Computed values

Crystal	Symmetry	Method	E_form [eV per atom]
Cu2Rb2SSe	Amm2	PBEsol	-0.69